r2SCAN+rVV10 gives a surface W atom (bonded to 10 W, and to Ru of the adsorbate; 0.1 Å above the adsorbate-free surface's top heavy atom) beside intact adsorbed RuCp2 on uncovered (110) face of tungsten (surface coverage 0.88 nm⁻²) (remark: partly dissociated, with a bond stretched by over 18%) a shortest W-W bond distance of 2.70 Å, a max. W-W bond distance of 3.33 Å and a length of the W-Ru bond to the adsorbed species of 2.79 Å.